Q: What does r²SCAN give for a neutral Ta vacancy (6-fold site) in MgTiTa2O8 in C2 (24-atom cell)?
A: The average outward breathing displacement of the defect's nearest neighbours is 0.341 angstrom and the largest displacement magnitude among host-lattice atoms is 0.590 angstrom.

Q: What does GGA-PBEsol give for the neutral V_Al defect (site 2 of 2) in Al2AsSb in Pmc2_1 (64-site supercell)?
A: The average outward breathing displacement of the defect's nearest neighbours is -0.355 angstrom and the largest displacement magnitude among host-lattice atoms is 0.500 angstrom.

Q: What does r²SCAN give for the neutral V_Ca defect (site 3 of 4) in Ca7GeN2Sn2 in Cmmm (24-site supercell)?
A: The average outward breathing displacement of the defect's nearest neighbours is 0.141 angstrom and the largest displacement magnitude among host-lattice atoms is 0.474 angstrom.

Q: What does r²SCAN give for the neutral V_Pd defect in AgLaPdSn2 in P4/nmm (30-site supercell)?
A: The average outward breathing displacement of the defect's nearest neighbours is -0.190 angstrom and the largest displacement magnitude among host-lattice atoms is 0.344 angstrom.

Q: What does r²SCAN give for the neutral V_Pt defect in O6PtRa2Sc in Fm-3m (40-site supercell)?
A: The average outward breathing displacement of the defect's nearest neighbours is 0.180 angstrom and the largest displacement magnitude among host-lattice atoms is 0.180 angstrom.

Task: estimate the r²SCAN result for the neutral Sn_S defect (site 2 of 3) in Li2S3Sn in C2/c (24-site supercell).
Answer: average outward breathing displacement of the defect's nearest neighbours 0.283 angstrom and largest displacement magnitude among host-lattice atoms 0.854 angstrom

Task: estimate the HSE result for a neutral S vacancy (5-fold site) in Sr2SiS4 in Ama2 (28-atom cell).
Answer: average outward breathing displacement of the defect's nearest neighbours -0.331 angstrom and largest displacement magnitude among host-lattice atoms 0.395 angstrom

Q: What does HSE give for the neutral K_Cs defect (site 3 of 3) in Ag2Cs3KSb2 in Pm (32-site supercell)?
A: The average outward breathing displacement of the defect's nearest neighbours is -0.054 angstrom and the largest displacement magnitude among host-lattice atoms is 0.232 angstrom.

Q: What does GGA-PBEsol give for the neutral V_Si defect in triiron silicide (Fe3Si) in P4/mmm (32-site supercell)?
A: The average outward breathing displacement of the defect's nearest neighbours is -0.021 angstrom and the largest displacement magnitude among host-lattice atoms is 0.038 angstrom.

Task: estimate the r²SCAN result for a neutral Ag vacancy in CaAg2IrF8 in P2/m (36-atom cell).
Answer: average outward breathing displacement of the defect's nearest neighbours 0.099 angstrom and largest displacement magnitude among host-lattice atoms 0.356 angstrom

Task: estimate the r²SCAN+D3(BJ) result for the neutral V_Te defect (next to 3 Ga) in Ga2InSe2Te in P1 (36-site supercell).
Answer: average outward breathing displacement of the defect's nearest neighbours -0.302 angstrom and largest displacement magnitude among host-lattice atoms 0.640 angstrom

Task: estimate the r²SCAN result for the neutral V_Pd defect (site 1 of 5) in CuPd12Sb3 in P4/mmm (32-site supercell).
Answer: average outward breathing displacement of the defect's nearest neighbours -0.062 angstrom and largest displacement magnitude among host-lattice atoms 0.101 angstrom

Task: estimate the r²SCAN result for the neutral In_Ca defect (14-fold site) in Ca5Ga2In in Fmmm (32-site supercell).
Answer: average outward breathing displacement of the defect's nearest neighbours -0.056 angstrom and largest displacement magnitude among host-lattice atoms 0.172 angstrom

Q: What does GGA-PBEsol give for the neutral V_Co defect (site 3 of 3) in AlCo6Ge in P4/mmm (32-site supercell)?
A: The average outward breathing displacement of the defect's nearest neighbours is -0.135 angstrom and the largest displacement magnitude among host-lattice atoms is 0.199 angstrom.

Q: What does r²SCAN give for the neutral V_Ti defect in CSbTi2 in R-3m (28-site supercell)?
A: The average outward breathing displacement of the defect's nearest neighbours is 0.117 angstrom and the largest displacement magnitude among host-lattice atoms is 0.120 angstrom.

Task: estimate the r²SCAN result for the neutral V_As defect in AsIn4PSb2 in I-42m (32-site supercell).
Answer: average outward breathing displacement of the defect's nearest neighbours -0.334 angstrom and largest displacement magnitude among host-lattice atoms 0.541 angstrom

Task: estimate the r²SCAN result for the neutral V_Sc defect (next to 1 Ga, 4 Ru, 6 Sc and 3 Sn) in GaRu2Sc4Sn in R-3m (32-site supercell).
Answer: average outward breathing displacement of the defect's nearest neighbours -0.167 angstrom and largest displacement magnitude among host-lattice atoms 1.135 angstrom

Q: What does r²SCAN give for the neutral Ag_Pd defect in Ag3Pd4Te in I4/mmm (32-site supercell)?
A: The average outward breathing displacement of the defect's nearest neighbours is 0.023 angstrom and the largest displacement magnitude among host-lattice atoms is 0.113 angstrom.

Task: estimate the r²SCAN result for the neutral V_S defect (site 3 of 4) in pseudo-hollandite Cr5S8Tl (28-site supercell) (remark: not the ground state).
Answer: average outward breathing displacement of the defect's nearest neighbours 0.128 angstrom and largest displacement magnitude among host-lattice atoms 0.367 angstrom

Task: estimate the GGA-PBEsol result for the neutral C_Ni defect in nickel carbodiimide (NiCN2) in Cmcm (32-site supercell).
Answer: average outward breathing displacement of the defect's nearest neighbours -0.026 angstrom and largest displacement magnitude among host-lattice atoms 0.799 angstrom

Q: What does GGA-PBEsol give for the neutral Y_In defect (site 3 of 3) in AuIn8Y2 in Cmmm (33-site supercell)?
A: The average outward breathing displacement of the defect's nearest neighbours is 0.026 angstrom and the largest displacement magnitude among host-lattice atoms is 0.161 angstrom.

Q: What does r²SCAN give for a neutral Ga vacancy (next to 4 As) in Ga8P3As3Sb2 in Amm2 (32-atom cell)?
A: The average outward breathing displacement of the defect's nearest neighbours is -0.173 angstrom and the largest displacement magnitude among host-lattice atoms is 0.185 angstrom.

Q: What does r²SCAN give for the neutral Pt_Ta defect in MnPt2Ta in P4/mmm (32-site supercell)?
A: The average outward breathing displacement of the defect's nearest neighbours is 0.009 angstrom and the largest displacement magnitude among host-lattice atoms is 0.068 angstrom.

Task: estimate the r²SCAN result for the neutral Ni_Cu defect in Cu2Ni7 in P-31m (27-site supercell).
Answer: average outward breathing displacement of the defect's nearest neighbours -0.010 angstrom and largest displacement magnitude among host-lattice atoms 0.017 angstrom

Task: estimate the r²SCAN result for a neutral V-on-Zn antisite in VZn3Ga3 in R-3m (28-atom cell) (remark: doubtful).
Answer: average outward breathing displacement of the defect's nearest neighbours -0.003 angstrom and largest displacement magnitude among host-lattice atoms 0.054 angstrom

Task: estimate the r²SCAN result for the neutral V_Sn defect (site 1 of 2) in PbSn4Te5 in C2/m (30-site supercell).
Answer: average outward breathing displacement of the defect's nearest neighbours 0.034 angstrom and largest displacement magnitude among host-lattice atoms 0.153 angstrom

Q: What does r²SCAN give for the neutral Si_Ti defect (site 2 of 4) in Ni3RuSi4Ti4 in Pm (24-site supercell)?
A: The average outward breathing displacement of the defect's nearest neighbours is -0.022 angstrom and the largest displacement magnitude among host-lattice atoms is 0.244 angstrom.

Task: estimate the r²SCAN result for a neutral Mo-on-Nb antisite (site 2 of 2) in Nb3MoN4 in P-6m2 (32-atom cell).
Answer: average outward breathing displacement of the defect's nearest neighbours -0.020 angstrom and largest displacement magnitude among host-lattice atoms 0.021 angstrom

Q: What does r²SCAN give for the neutral V_Ge defect (site 1 of 2) in GeSi3 in P-4m2 (48-site supercell) (remark: doubtful: a label or description may not fit the structure that was computed)?
A: The average outward breathing displacement of the defect's nearest neighbours is -0.641 angstrom and the largest displacement magnitude among host-lattice atoms is 2.448 angstrom.

Task: estimate the r²SCAN result for the neutral V_Cr defect in CoCrFeO4 in Imma (28-site supercell) (remark: not the ground state).
Answer: average outward breathing displacement of the defect's nearest neighbours 0.199 angstrom and largest displacement magnitude among host-lattice atoms 0.274 angstrom

Q: What does r²SCAN give for the neutral V_Te defect (site 2 of 7) in Cd2Hg3Te7Zn2 in Cm (42-site supercell)?
A: The average outward breathing displacement of the defect's nearest neighbours is -0.212 angstrom and the largest displacement magnitude among host-lattice atoms is 2.377 angstrom.

Task: estimate the r²SCAN result for a neutral Si vacancy (4-fold site) in Si6C5Ge in C222 (48-atom cell).
Answer: average outward breathing displacement of the defect's nearest neighbours 0.310 angstrom and largest displacement magnitude among host-lattice atoms 0.355 angstrom